{"compound": "amorphous indium-zinc oxide (1:3 In:Zn)", "system": "O atom (bonded to 1 In and 3 Zn; 2.41 Å from the defect) at an O vacancy with one H 3.2 Å away (charge -1; as H on metal; the missing O was bonded to 4 Zn; the metals nearest to the vacant site are Zn at 1.5 Å, Zn at 1.6 Å, Zn at 2.0 Å, Zn at 2.7 Å and Zn at 3.2 Å)", "method": "r2SCAN", "remark": "not checked against measurements; a learned potential made the glass; it may ionize in a larger cell; metals trap two of the electrons, and in HSE06 such forms are almost never as stable as charge +1; without the cell's charged background, about 0.2 eV higher per unit of positive charge; with the core hole its sign may differ", "O 1s binding energy shift in the initial-state approximation, relative to the O mean in the pristine film [eV]": -0.07, "initial-state O 1s core-level shift (CLS) from the same atom's binding energy in the pristine structure [eV]": 0.06}
{"compound": "amorphous In-Ga oxide (In:Ga = 2:1)", "system": "O atom (bonded to 3 In; 2.76 Å from the defect) (the higher in shift of 2 such) at an O vacancy holding one H (charge +1; as H on metal; the missing O was bonded to 2 In and 1 Ga; nearest metals Ga at 1.9 Å, In at 2.1 Å, In at 2.2 Å, In at 3.4 Å and In at 3.6 Å)", "method": "r2SCAN", "remark": "not checked against measurements; a learned potential made the glass; without the cell's charged background, about 0.2 eV higher per unit of positive charge; with the core hole its sign may differ", "O 1s binding energy shift in the initial-state approximation, relative to the O mean in the pristine film [eV]": -0.03, "initial-state O 1s core-level shift (CLS) from the same atom's binding energy in the pristine structure [eV]": 0.21}
{"compound": "amorphous InGaZnO4 cooled from the melt at 3 K/ps", "system": "O atom (bonded to 1 In and 3 Zn; 3.94 Å from the defect) at interstitial H (charge -1; as H on metal; nearest metals Ga at 1.8 Å, In at 1.9 Å, Ga at 2.6 Å, In at 2.8 Å and Zn at 3.5 Å)", "method": "r2SCAN", "remark": "not checked against measurements; a learned potential made the glass; usually not the lowest form at this charge; includes a lasting rearrangement of the glass; without the cell's charged background, about 0.2 eV higher per unit of positive charge; with the core hole its sign may differ", "O 1s binding energy shift in the initial-state approximation, relative to the O mean in the pristine film [eV]": -0.36, "initial-state O 1s core-level shift (CLS) from the same atom's binding energy in the pristine structure [eV]": -0.03}
{"compound": "amorphous indium-gallium oxide (1:5 In:Ga)", "system": "O atom (bonded to 2 Ga; 3.60 Å from the defect) at an O vacancy (charge 0; the missing O was bonded to 1 In and 2 Ga; nearest metals In at 1.4 Å, Ga at 1.5 Å, Ga at 2.5 Å, In at 3.4 Å and Ga at 3.6 Å)", "method": "r2SCAN", "remark": "not checked against measurements; a learned potential made the glass; with the core hole its sign may differ", "O 1s binding energy shift in the initial-state approximation, relative to the O mean in the pristine film [eV]": -0.01, "initial-state O 1s core-level shift (CLS) from the same atom's binding energy in the pristine structure [eV]": -0.20}
{"compound": "amorphous In-Ga-Zn-O (In:Ga:Zn = 3:2:1)", "system": "O atom (bonded to 4 In; 3.16 Å from the defect) at an O vacancy holding one H (charge +1; as H on metal; the missing O was bonded to 2 In and 1 Ga; nearest metals In at 1.9 Å, In at 2.1 Å, Ga at 2.7 Å, Ga at 3.1 Å and Ga at 3.4 Å)", "method": "r2SCAN", "remark": "not checked against measurements; a learned potential made the glass; without the cell's charged background, about 0.2 eV higher per unit of positive charge; with the core hole its sign may differ", "O 1s binding energy shift in the initial-state approximation, relative to the O mean in the pristine film [eV]": -0.04, "initial-state O 1s core-level shift (CLS) from the same atom's binding energy in the pristine structure [eV]": -0.02}
{"compound": "amorphous In-Ga oxide (In:Ga = 3:1)", "system": "O atom (neighbours In at 2.09 Å (which has 5 O), In at 2.15 Å (6 O), In at 2.15 Å (6 O); 3.99 Å from the defect) at interstitial H (charge -1; as H on metal; nearest metals Ga at 1.6 Å, Ga at 2.9 Å, In at 2.9 Å, In at 3.0 Å and Ga at 3.2 Å)", "method": "r2SCAN", "remark": "not checked against measurements; a learned potential made the glass; usually not the lowest form at this charge; without the cell's charged background, about 0.2 eV higher per unit of positive charge; with the core hole its sign may differ", "O 1s binding energy shift in the initial-state approximation, relative to the O mean in the pristine film [eV]": -0.36, "initial-state O 1s core-level shift (CLS) from the same atom's binding energy in the pristine structure [eV]": -0.70}
{"compound": "amorphous Ga-Zn oxide (Ga:Zn = 2:1)", "system": "O atom (of a hydroxyl; neighbours Ga at 1.90 Å (which has 4 O), Zn at 1.98 Å (4 O), Zn at 2.46 Å (3 O); H at 0.987 Å; 0.99 Å from the defect) at interstitial H (charge -1; as a hydroxyl; nearest metals Ga at 2.4 Å, Zn at 2.5 Å, Zn at 2.6 Å, Zn at 2.6 Å and Ga at 2.7 Å)", "method": "r2SCAN", "remark": "not checked against measurements; a learned potential made the glass; metals trap two of the electrons; includes a lasting rearrangement of the glass; without the cell's charged background, about 0.2 eV higher per unit of positive charge; with the core hole its sign may differ", "O 1s binding energy shift in the initial-state approximation, relative to the O mean in the pristine film [eV]": 0.96, "initial-state O 1s core-level shift (CLS) from the same atom's binding energy in the pristine structure [eV]": 1.28}
{"compound": "amorphous indium-gallium oxide (1:2 In:Ga)", "system": "O atom (bonded to 1 In and 2 Ga; 3.32 Å from the defect) at an O vacancy (charge +2; the missing O was bonded to 3 Ga; nearest metals Ga at 2.1 Å, Ga at 2.4 Å, Ga at 2.5 Å, In at 3.2 Å and Ga at 3.3 Å)", "method": "r2SCAN", "remark": "not checked against measurements; a learned potential made the glass; without the cell's charged background, about 0.2 eV higher per unit of positive charge; with the core hole its sign may differ", "O 1s binding energy shift in the initial-state approximation, relative to the O mean in the pristine film [eV]": 0.29, "initial-state O 1s core-level shift (CLS) from the same atom's binding energy in the pristine structure [eV]": -0.17}
{"compound": "amorphous indium-zinc oxide (1:2 In:Zn)", "system": "O atom (bonded to 2 In and 2 Zn; 2.96 Å from the defect) at an O vacancy holding two H (charge +2; as one H on metal and a hydroxyl; the missing O was bonded to 2 In and 2 Zn; nearest metals In at 2.1 Å, Zn at 2.1 Å, Zn at 2.4 Å, In at 2.8 Å and Zn at 3.0 Å)", "method": "r2SCAN", "remark": "not checked against measurements; a learned potential made the glass; without the cell's charged background, about 0.2 eV higher per unit of positive charge; with the core hole its sign may differ", "O 1s binding energy shift in the initial-state approximation, relative to the O mean in the pristine film [eV]": 0.33, "initial-state O 1s core-level shift (CLS) from the same atom's binding energy in the pristine structure [eV]": 0.12}
{"compound": "amorphous indium-zinc oxide (2:1 In:Zn)", "system": "O atom (bonded to 2 In and 2 Zn; 2.86 Å from the defect) at an O vacancy holding one H (charge -1; as H on metal; the missing O was bonded to 2 In and 1 Zn; nearest metals In at 1.4 Å, In at 2.0 Å, Zn at 3.1 Å, Zn at 3.2 Å and In at 3.7 Å)", "method": "r2SCAN", "remark": "not checked against measurements; a learned potential made the glass; metals trap two of the electrons, and in HSE06 such forms are almost never as stable as charge +1; includes a lasting rearrangement of the glass; without the cell's charged background, about 0.2 eV higher per unit of positive charge; with the core hole its sign may differ", "O 1s binding energy shift in the initial-state approximation, relative to the O mean in the pristine film [eV]": -0.25, "initial-state O 1s core-level shift (CLS) from the same atom's binding energy in the pristine structure [eV]": -0.09}
{"compound": "amorphous In-Ga-Zn oxide (In:Ga:Zn = 5:1:6)", "system": "O atom (bonded to 2 In and 1 Zn; 3.55 Å from the defect) at interstitial H (charge -1; as a hydroxyl; nearest metals Zn at 2.5 Å, Zn at 2.6 Å, Ga at 2.6 Å, Zn at 2.7 Å and Zn at 3.0 Å)", "method": "r2SCAN", "remark": "not checked against measurements; a learned potential made the glass; it may ionize in a larger cell; metals trap two of the electrons, and in HSE06 such forms are almost never as stable as charge +1; includes a lasting rearrangement of the glass; without the cell's charged background, about 0.2 eV higher per unit of positive charge; with the core hole its sign may differ", "O 1s binding energy shift in the initial-state approximation, relative to the O mean in the pristine film [eV]": -0.49, "initial-state O 1s core-level shift (CLS) from the same atom's binding energy in the pristine structure [eV]": 0.11}
{"compound": "amorphous indium-gallium oxide (1:1 In:Ga)", "system": "O atom (bonded to 3 In; 2.99 Å from the defect) at an O vacancy (charge +2; the missing O was bonded to 2 In and 2 Ga; nearest metals Ga at 2.0 Å, Ga at 2.1 Å, In at 2.4 Å, In at 2.5 Å and Ga at 3.2 Å)", "method": "r2SCAN", "remark": "not checked against measurements; a learned potential made the glass; without the cell's charged background, about 0.2 eV higher per unit of positive charge; with the core hole its sign may differ", "O 1s binding energy shift in the initial-state approximation, relative to the O mean in the pristine film [eV]": -0.50, "initial-state O 1s core-level shift (CLS) from the same atom's binding energy in the pristine structure [eV]": 0.31}
{"compound": "amorphous In-Ga-Zn oxide (In:Ga:Zn = 1:3:6)", "system": "O atom (bonded to 1 Ga and 3 Zn; 2.56 Å from the defect) at an O vacancy holding one H (charge -1; as H on metal; the missing O was bonded to 4 Zn; nearest metals Zn at 1.6 Å, Zn at 1.8 Å, Zn at 1.8 Å, Zn at 2.3 Å and Zn at 3.1 Å)", "method": "r2SCAN", "remark": "not checked against measurements; a learned potential made the glass; metals trap two of the electrons, and in HSE06 such forms are almost never as stable as charge +1; without the cell's charged background, about 0.2 eV higher per unit of positive charge; with the core hole its sign may differ", "O 1s binding energy shift in the initial-state approximation, relative to the O mean in the pristine film [eV]": 0.30, "initial-state O 1s core-level shift (CLS) from the same atom's binding energy in the pristine structure [eV]": 0.03}
{"compound": "amorphous indium-zinc oxide (1:5 In:Zn)", "system": "O atom (neighbours Zn at 1.93 Å (which has 4 O), Zn at 1.96 Å (4 O), Zn at 2.00 Å (4 O), In at 2.15 Å (5 O)), defect-free, quenched sample 3", "method": "r2SCAN", "remark": "not checked against measurements; a learned potential made the glass", "O 1s binding energy shift in the initial-state approximation, relative to the O mean in the pristine film [eV]": -0.11}
{"compound": "amorphous In-Ga-Zn-O (In:Ga:Zn = 3:1:1)", "system": "O atom (bonded to 1 In, 1 Ga and 1 Zn; 3.39 Å from the defect) at an O vacancy holding one H (charge +1; as H on metal; the missing O was bonded to 4 In; nearest metals In at 2.1 Å, In at 2.3 Å, In at 2.3 Å, In at 2.5 Å and In at 3.1 Å)", "method": "r2SCAN", "remark": "not checked against measurements; a learned potential made the glass; without the cell's charged background, about 0.2 eV higher per unit of positive charge; with the core hole its sign may differ", "O 1s binding energy shift in the initial-state approximation, relative to the O mean in the pristine film [eV]": 0.18, "initial-state O 1s core-level shift (CLS) from the same atom's binding energy in the pristine structure [eV]": 0.02}
{"compound": "amorphous gallium-zinc oxide (1:5 Ga:Zn)", "system": "O atom (bonded to 3 Zn; 3.19 Å from the defect) at interstitial H (charge -1; as H on metal; nearest metals Zn at 1.6 Å, Zn at 1.8 Å, Zn at 3.1 Å, Zn at 3.2 Å and Ga at 3.3 Å)", "method": "r2SCAN", "remark": "not checked against measurements; a learned potential made the glass; usually not the lowest form at this charge; without the cell's charged background, about 0.2 eV higher per unit of positive charge; with the core hole its sign may differ", "O 1s binding energy shift in the initial-state approximation, relative to the O mean in the pristine film [eV]": -0.64, "initial-state O 1s core-level shift (CLS) from the same atom's binding energy in the pristine structure [eV]": -0.12}
{"compound": "amorphous In-Ga-Zn oxide (In:Ga:Zn = 1:4:1)", "system": "O atom (bonded to 3 Ga; 3.12 Å from the defect) at an O vacancy holding two H (charge 0; as two H on metals; the missing O was bonded to 1 In, 1 Ga and 1 Zn; nearest metals Zn at 2.1 Å, Ga at 2.2 Å, In at 2.6 Å, Ga at 2.8 Å and Zn at 3.1 Å)", "method": "r2SCAN", "remark": "not checked against measurements; a learned potential made the glass; with the core hole its sign may differ", "O 1s binding energy shift in the initial-state approximation, relative to the O mean in the pristine film [eV]": 0.40, "initial-state O 1s core-level shift (CLS) from the same atom's binding energy in the pristine structure [eV]": 0.33}
{"compound": "amorphous In-Ga-Zn-O (In:Ga:Zn = 2:1:3)", "system": "O atom (bonded to 2 In, 1 Ga and 1 Zn; 3.15 Å from the defect) at an O vacancy (charge 0; the missing O was bonded to 2 In and 2 Zn; nearest metals In at 1.3 Å, Zn at 2.1 Å, In at 2.4 Å, Zn at 3.1 Å and Zn at 3.1 Å)", "method": "r2SCAN", "remark": "not checked against measurements; a learned potential made the glass; with the core hole its sign may differ", "O 1s binding energy shift in the initial-state approximation, relative to the O mean in the pristine film [eV]": 0.11, "initial-state O 1s core-level shift (CLS) from the same atom's binding energy in the pristine structure [eV]": 0.03}
{"compound": "amorphous indium-zinc oxide (1:1 In:Zn)", "system": "O atom (of a hydroxyl; neighbours Zn at 2.03 Å (which has 5 O), In at 2.27 Å (6 O), In at 2.36 Å (5 O); H at 0.984 Å; 0.98 Å from the defect) at interstitial H (charge +1; as a hydroxyl; nearest metals Zn at 2.5 Å, Zn at 2.6 Å, Zn at 2.6 Å, In at 2.6 Å and In at 2.8 Å)", "method": "r2SCAN", "remark": "not checked against measurements; a learned potential made the glass; without the cell's charged background, about 0.2 eV higher per unit of positive charge; with the core hole its sign may differ", "O 1s binding energy shift in the initial-state approximation, relative to the O mean in the pristine film [eV]": 0.54, "initial-state O 1s core-level shift (CLS) from the same atom's binding energy in the pristine structure [eV]": 0.76}
{"compound": "amorphous gallium-zinc oxide (1:1 Ga:Zn)", "system": "O atom (bonded to 1 Ga and 2 Zn; 3.29 Å from the defect) at interstitial H (charge -1; as a hydroxyl; nearest metals Zn at 2.2 Å, Ga at 2.5 Å, Zn at 2.5 Å, Zn at 2.7 Å and Ga at 3.0 Å)", "method": "r2SCAN", "remark": "not checked against measurements; a learned potential made the glass; metals trap two of the electrons; without the cell's charged background, about 0.2 eV higher per unit of positive charge; with the core hole its sign may differ", "O 1s binding energy shift in the initial-state approximation, relative to the O mean in the pristine film [eV]": -0.08, "initial-state O 1s core-level shift (CLS) from the same atom's binding energy in the pristine structure [eV]": -0.01}
{"compound": "amorphous In-Ga-Zn oxide (In:Ga:Zn = 1:1:2)", "system": "O atom (bonded to 1 In, 1 Ga and 1 Zn; to 1 In, 1 Ga and 2 Zn without the defect; 3.16 Å from the defect) at an O vacancy with one H 4.8 Å away (charge -1; as H on metal; the missing O was bonded to 1 In and 2 Zn; the metals nearest to the vacant site are In at 1.4 Å, Zn at 2.0 Å, Zn at 2.5 Å, Zn at 3.1 Å and Zn at 3.3 Å)", "method": "r2SCAN", "remark": "not checked against measurements; a learned potential made the glass; metals trap two of the electrons, and in HSE06 such forms are almost never as stable as charge +1; without the cell's charged background, about 0.2 eV higher per unit of positive charge; with the core hole its sign may differ", "O 1s binding energy shift in the initial-state approximation, relative to the O mean in the pristine film [eV]": -0.66, "initial-state O 1s core-level shift (CLS) from the same atom's binding energy in the pristine structure [eV]": -0.18}
{"compound": "amorphous In-Ga-Zn oxide (In:Ga:Zn = 1:2:1)", "system": "O atom (bonded to 2 In, 1 Ga and 1 Zn; to 2 In and 1 Ga without the defect; 2.64 Å from the defect) at interstitial H (charge -1; as H on metal; nearest metals In at 1.7 Å, Ga at 2.5 Å, Ga at 3.1 Å, Ga at 3.1 Å and In at 3.2 Å)", "method": "r2SCAN", "remark": "not checked against measurements; a learned potential made the glass; usually not the lowest form at this charge; without the cell's charged background, about 0.2 eV higher per unit of positive charge; with the core hole its sign may differ", "O 1s binding energy shift in the initial-state approximation, relative to the O mean in the pristine film [eV]": 0.30, "initial-state O 1s core-level shift (CLS) from the same atom's binding energy in the pristine structure [eV]": -0.19}
{"compound": "amorphous In-Ga-Zn-O (In:Ga:Zn = 10:1:1)", "system": "O atom (bonded to 3 In; to 4 In without the defect; 3.59 Å from the defect) at an O vacancy with one H 2.5 Å away (charge -1; as H on metal; the missing O was bonded to 3 In and 1 Ga; the metals nearest to the vacant site are Ga at 1.6 Å, In at 2.1 Å, In at 2.2 Å, In at 2.4 Å and In at 3.6 Å)", "method": "r2SCAN", "remark": "not checked against measurements; a learned potential made the glass; the structure isn't a minimum in HSE06; metals trap two of the electrons, and in HSE06 such forms are almost never as stable as charge +1; without the cell's charged background, about 0.2 eV higher per unit of positive charge; with the core hole its sign may differ", "O 1s binding energy shift in the initial-state approximation, relative to the O mean in the pristine film [eV]": 0.00, "initial-state O 1s core-level shift (CLS) from the same atom's binding energy in the pristine structure [eV]": 0.05}
{"compound": "amorphous In-Ga-Zn oxide (In:Ga:Zn = 2:3:1)", "system": "O atom (bonded to 3 In and 1 Ga; to 2 In and 1 Ga without the defect; 3.55 Å from the defect) at interstitial H (charge -1; as a hydroxyl; nearest metals Ga at 2.3 Å, In at 2.8 Å, In at 2.8 Å, In at 2.9 Å and Ga at 2.9 Å)", "method": "r2SCAN", "remark": "not checked against measurements; a learned potential made the glass; metals trap two of the electrons, and in HSE06 such forms are almost never as stable as charge +1; includes a lasting rearrangement of the glass; without the cell's charged background, about 0.2 eV higher per unit of positive charge; with the core hole its sign may differ", "O 1s binding energy shift in the initial-state approximation, relative to the O mean in the pristine film [eV]": 0.23, "initial-state O 1s core-level shift (CLS) from the same atom's binding energy in the pristine structure [eV]": 0.41}
{"compound": "amorphous gallium-zinc oxide (1:2 Ga:Zn)", "system": "O atom (bonded to 1 Ga and 2 Zn; 3.47 Å from the defect) at interstitial H (charge -1; as H on metal; nearest metals Zn at 1.6 Å, Zn at 1.7 Å, Ga at 2.5 Å, Zn at 2.9 Å and Zn at 2.9 Å)", "method": "r2SCAN", "remark": "not checked against measurements; a learned potential made the glass; usually not the lowest form at this charge; includes a lasting rearrangement of the glass; without the cell's charged background, about 0.2 eV higher per unit of positive charge; with the core hole its sign may differ", "O 1s binding energy shift in the initial-state approximation, relative to the O mean in the pristine film [eV]": -0.12, "initial-state O 1s core-level shift (CLS) from the same atom's binding energy in the pristine structure [eV]": 0.20}
{"compound": "amorphous Ga-Zn oxide (Ga:Zn = 5:1)", "system": "O atom (bonded to 3 Ga; 2.90 Å from the defect) at interstitial H (charge +1; as a hydroxyl; nearest metals Ga at 2.4 Å, Ga at 2.5 Å, Ga at 2.7 Å, Ga at 3.1 Å and Ga at 3.4 Å)", "method": "r2SCAN", "remark": "not checked against measurements; a learned potential made the glass; includes a lasting rearrangement of the glass; without the cell's charged background, about 0.2 eV higher per unit of positive charge; with the core hole its sign may differ", "O 1s binding energy shift in the initial-state approximation, relative to the O mean in the pristine film [eV]": 0.64, "initial-state O 1s core-level shift (CLS) from the same atom's binding energy in the pristine structure [eV]": -0.02}